Calculated properties

## Ca2NI (space group No. 194)
DFT (PBEsol) results
total (electronic + ionic) dielectric constant: 14.8

## MgHgZnS3 (space group No. 25)
DFT (PBEsol) results
remark: doubtful
total (electronic + ionic) dielectric constant: 11.6